First-principles data

[transition-state theory on HSE06-D3(BJ)//r2SCAN+rVV10 with a ωB97M-V cluster correction] H-terminated Si(001)-(2×1) except at the reaction site, reaction GeH3CH3(g) → GeH2CH3* + H* (dissociative adsorption) at the two atoms of one dimer (bare Si and bare Si), 2.36 nm² cell (remark: r2SCAN+rVV10 missed its lab check on barriers): log10 of the rate constant of crossing the barrier in s⁻¹ (from the adsorbed state, 800 °C) = 10.2, log10 of the rate constant of crossing the barrier in s⁻¹ (from the adsorbed state, 1000 °C) = 10.5
[transition-state theory on r2SCAN+rVV10] amorphous SiO₂ with 4.1×10¹⁴ OH/cm², reaction O-H* + O-Zr(C5H5)(NMe2)2* → (O)2Zr(C5H5)(NMe2)* + HNMe2 (later ligand exchange; following O-H* + ZrCp(NMe2)3 → O-Zr(C5H5)(NMe2)2* + HNMe2; the grafted Zr is bonded to one O of the surface), 1.45 nm² cell (remark: this method missed its lab check on barriers; one patch of a glass that a learned potential made): log10 of the rate constant of crossing the barrier in s⁻¹ (100 °C) = 9.0, log10 of the rate constant of crossing the barrier in s⁻¹ (200 °C) = 9.8, log10 of the rate constant of crossing the barrier in s⁻¹ (300 °C) = 10.3, log10 of the rate constant of crossing the barrier in s⁻¹ (400 °C) = 10.7
[transition-state theory on RPBE//r2SCAN+rVV10] Si(001)-(2×1) with no spectator adsorbates around the reaction site, reaction Cl* + H* → HCl(g) (recombinative desorption) at the two atoms of one dimer (Ge-Cl and Ge-H), 2.36 nm² cell (remark: r2SCAN+rVV10 missed its lab check on barriers; the products lie above the transition state): log10 of the rate constant of crossing the barrier in s⁻¹ (400 °C) = 2.7, log10 of the rate constant of crossing the barrier in s⁻¹ (600 °C) = 5.1, log10 of the rate constant of crossing the barrier in s⁻¹ (800 °C) = 6.6, log10 of the rate constant of crossing the barrier in s⁻¹ (1000 °C) = 7.7
[transition-state theory on HSE06-D3(BJ)//r2SCAN+rVV10] β-Si₃N₄(0001) surface with 6.0 NH₂/nm² and 6.0 NH/nm², reaction N-H* + Hf(MeCp)2Me(OMe) → N-Hf(MeCp)2(OMe)* + CH4 (first ligand exchange), 1.50 nm² cell (remark: r2SCAN+rVV10 missed its lab check on barriers): log10 of the rate constant of crossing the barrier in s⁻¹ (from the adsorbed state, 100 °C) = -6.9, log10 of the rate constant of crossing the barrier in s⁻¹ (from the adsorbed state, 200 °C) = -2.8, log10 of the rate constant of crossing the barrier in s⁻¹ (from the adsorbed state, 300 °C) = -0.1, log10 of the rate constant of crossing the barrier in s⁻¹ (from the adsorbed state, 400 °C) = 1.7